Task: estimate the r2SCAN+rVV10//rev-vdW-DF2 result for the reaction Ru(CH2CHCHCH2)(CO)2* → Ru(CH2CHCHCH2)(CO)* + CO* on Ru(0001) (remark: the same calculation in rev-vdW-DF2 missed its lab check).
Answer: barrier height from the adsorbed reactant to the transition state 0.38 eV

Task: estimate the rev-vdW-DF2 result for loss of a C atom from CCHCH2CC* to the Ir(111) surface, leaving CCH2CHC* + C* (remark: this method missed its lab check).
Answer: barrier height from the adsorbed reactant to the transition state 1.22 eV

Task: estimate the rev-vdW-DF2 result for CH2NH2* → CH2* + NH2* on TiSi2(021) (C49, Si-term., a < c < b) (remark: this method missed its lab check).
Answer: barrier height from the adsorbed reactant to the transition state 1.51 eV

Q: What does RPBE//rev-vdW-DF2 give for the dissociation step *MoO(C2H4)Cl3 → *MoOCl3 + *C2H4 on the (110) facet of Mo (remark: only an estimate, as no saddle converged)?
A: The barrier height from the adsorbed reactant to the transition state is 0.99 eV.

Q: What does RPBE//rev-vdW-DF2 give for the reaction AlHF2* → AlHF* + F* on Al/Ni-terminated NiAl(110)?
A: The barrier height from the adsorbed reactant to the transition state is 0.83 eV and the ETS − E(gas-phase reactant) is -0.49 eV.

Q: What does r2SCAN+rVV10//rev-vdW-DF2 give for surface reaction Rh(CF3C(O)CC(CF3)O)(CO)2* = Rh(CO)2* + CF3C(O)CC(CF3)O* at Rh(111) (remark: the same calculation in rev-vdW-DF2 missed its lab check; the barrier may be far too high, as the path may not begin at the reactant's lowest pose; the slab's lower magnetic state isn't used)?
A: The barrier height from the adsorbed reactant to the transition state is 0.79 eV.

Q: What does RPBE//rev-vdW-DF2 give for the reaction SiCl* → Cl* + Si* on Ni/Si-terminated NiSi(010) (axes b < a < c) (remark: the saddle is mainly another motion than the bond's breaking)?
A: The barrier height from the adsorbed reactant to the transition state is 0.63 eV.

Q: What does RPBE//rev-vdW-DF2 give for the reaction Pt(MeCp)* → Pt* + (MeCp)* on Si-terminated PtSi(011) (axes b < a < c) (remark: the saddle is mainly another motion than the bond's breaking)?
A: The barrier height from the adsorbed reactant to the transition state is 0.74 eV.

Q: What does r2SCAN+rVV10//rev-vdW-DF2 give for the reaction CH3OH* → CH3O* + H* on N/Ti-terminated TiN(100) (remark: the same calculation in rev-vdW-DF2 missed its lab check)?
A: The barrier height from the adsorbed reactant to the transition state is 0.36 eV and the ETS − E(gas-phase reactant) is -0.48 eV.

Q: What does optB88-vdW//rev-vdW-DF2 give for hydrogen transfer from adsorbed CH3C to the Si-terminated (10-11) surface of hexagonal MoSi2 to form adsorbed CH2C (remark: the same calculation in rev-vdW-DF2 missed its lab check)?
A: The barrier height from the adsorbed reactant to the transition state is 0.42 eV.

Q: What does r2SCAN+rVV10//rev-vdW-DF2 give for the splitting of adsorbed SiI3N(C(CH3)(NCH3))(CH3) into surface-bound SiI3 and N,N'-dimethylacetamidinate fragments on the NiSi2(111) face terminated by silicon (Me-amd: N,N'-dimethylacetamidinate) (remark: the same calculation in rev-vdW-DF2 missed its lab check; a lower, chelated state may have been missed; only an estimate, as no saddle converged)?
A: The barrier height from the adsorbed reactant to the transition state is 0.18 eV.

Q: What does r2SCAN+rVV10//rev-vdW-DF2 give for the reaction CH2CHCH2O* → CHCHCH2O* + H* on Co(0001) (remark: the same calculation in rev-vdW-DF2 missed its lab check)?
A: The barrier height from the adsorbed reactant to the transition state is 0.84 eV.